anatase TiO2, defect pair of an O-site vacancy and an Al substitutional on Ti, charge +2, spin 1/2, about C1 symmetry, nucleus: Ti with 6 O at 1.86 to 2.05 Å, 2.05 Å from the atom with the most spin | r2SCAN on HSE06 geometries (remark: the defect's images may have set the spin's place) | quadrupole coupling eQVzz/h of ⁴⁷Ti: 17.4 MHz | net spin on the atom (in its Voronoi cell): -0.028 electrons
monoclinic HfO2, Ti interstitial, charge +1, spin 1/2, about Ci symmetry, nucleus: Ti with 6 O at 2.02 to 2.52 Å and 2 Hf at 2.51 Å, part of the defect and with the most spin | DD-PBE0 on HSE06 geometries (remark: not checked against measurements) | quadrupole coupling eQVzz/h of ⁴⁷Ti: 90.4 MHz
tetragonal SrTiO3 [No. 140], titanium–oxygen divacancy, charge -1, spin 1/2, on the O site with 4 Sr and 2 Ti at a mean 2.49 Å, about C1 symmetry, nucleus: Ti with 6 O at 1.84 to 2.03 Å, 2.0 Å from the atom with the most spin | r2SCAN on HSE06 geometries (remark: this charge is never the stable one; some of the distortion may be the host's own) | quadrupole coupling eQVzz/h of ⁴⁷Ti: -18.2 MHz | net spin on the atom (in its Voronoi cell): -0.034 electrons
beta-Si3N4 [No. 176], defect pair of a N-site vacancy and a Ti substitutional on Si, charge -2, spin 1/2, on the N site with 3 Si at a mean 1.74 Å, about Cs symmetry, nucleus: Ti with 3 N at 2.00 to 2.02 Å, part of the defect and with the most spin | HSE06 (remark: not checked against measurements) | quadrupole coupling eQVzz/h of ⁴⁷Ti: 46.7 MHz | field-gradient asymmetry η: 0.22
4H-SiC, Ti interstitial, 4H polytype, charge +1, spin 3/2, about C3v symmetry, nucleus: Ti with 6 C at 2.12 to 2.34 Å and 6 Si at 2.22 to 2.47 Å, part of the defect and with the most spin | r2SCAN on HSE06 geometries (remark: not checked against measurements) | quadrupole coupling eQVzz/h of ⁴⁷Ti: 8.08 MHz
GaN, Ti interstitial, charge +3, spin 1/2, about Cs symmetry, nucleus: Ti with 6 N at 1.83 to 2.68 Å and 5 Ga at 2.46 to 2.58 Å, part of the defect and with the most spin | PBEsol on HSE06 geometries (remark: not checked against measurements) | quadrupole coupling eQVzz/h of ⁴⁷Ti: 15.6 MHz
bixbyite In2O3, defect pair of interstitial O and a Ti substitutional on In, charge 0, spin 1/2, on the In site with 6 O at a mean 2.19 Å, about C1 symmetry, nucleus: Ti with 7 O at 1.85 to 2.23 Å, part of the defect, 1.85 Å from the atom with the most spin | r2SCAN on HSE06 geometries (remark: not checked against measurements; this charge is never the stable one) | quadrupole coupling eQVzz/h of ⁴⁷Ti: -38.5 MHz